Within r2SCAN, GaRhF6 (No. 148) is found to have a first moment of the normalized gallium partial phonon density of states of 255 cm-1, a first moment of the normalized rhodium partial phonon density of states of 262 cm-1 and a first moment of the normalized fluorine partial phonon density of states of 347 cm-1.

CsGdZnSe3 (No. 63) was studied in r2SCAN+rVV10, where its first moment of the normalized cesium partial phonon density of states equals 57 cm-1, its first moment of the normalized gadolinium partial phonon density of states equals 104 cm-1, its first moment of the normalized zinc partial phonon density of states equals 140 cm-1 and its first moment of the normalized selenium partial phonon density of states equals 137 cm-1.